DFT results

formula & space group & case & method & remark & work function Φ [eV] & experimental value \\
\hline
orthorhombic HfZrTiN$_3$ & Imm2 & (0 1 0) surface plane, 4.4 Å slab & revPBE & - & 1.72 & - \\
Li3Cd & Fm-3m & (110) surface, 7.0 Å film & DFT-PBE & - & 3.45 & - \\
γ-TiCu & - & (0 0 1) surface plane, 11.7 Å slab & DFT-PBEsol & - & 4.26 & - \\
α-ZrSi & - & (0 0 1) surface plane, 10.6 Å slab & WC & - & 3.89 & - \\
BaPSe3 & P21/c & (010) surface, 16.3 Å film & DFT-PBEsol & - & 4.36 & - \\
L10 NiCu & - & (1 1 0) surface plane, 6.9 Å slab & DFT (LDA) & - & 5.23 & - \\
MnP-type NiSi & Pnma & (0 0 1) surface plane, 5.6 Å slab & DFT (LDA) & - & 4.38 & NiSi (Pnma): work function = 4.82 eV \\
trigonal AgSb$_2$AlSe$_5$ & P3m1 & freestanding sheet, layer count 1 & rev-vdW-DF2 & doubtful & 4.25 & - \\
fcc Li & - & (0 0 1) surface plane, 4.3 Å slab & DFT (LDA) & - & 2.79 & Li (phase not stated): work function = 2.9 eV (polycrystal, not well substantiated, field emission) \\
monoclinic ordered Zr$_{0.5}$Ti$_{0.5}$Ge$_{0.5}$Si$_{1.5}$ & C2 & (1 0 0) surface plane, 6.6 Å slab & DFT-PBE & - & 4.07 & - \\
tetragonal LaRu$_2$P$_2$ & I4/mmm & (1 0 1) surface plane, 7.5 Å slab & DFT-PBEsol & - & 4.72 & - \\
vulcanite (CuTe) & - & freestanding sheet, layer count 1 & PBE+D3 & - & 4.42 & - \\
orthorhombic ordered Ta$_{0.5}$Nb$_{0.5}$As$_{0.5}$P$_{0.5}$ & Imm2 & (0 1 0) surface plane, 6.8 Å slab & DFT-PBEsol & - & 4.73 & - \\
orthorhombic ordered NbAs$_{0.5}$P$_{0.5}$ & Imm2 & (0 1 0) surface plane, 5.1 Å slab & DFT-PBE & - & 4.38 & - \\
HfWC & - & slab cut parallel to the (11$\bar{2}$0) plane, with a thickness of about 8 Å & vdW-DF-cx & - & 3.66 & - \\
MnAs & Pnma & (001) surface, 8.9 Å film & AM05 & - & 4.61 & - \\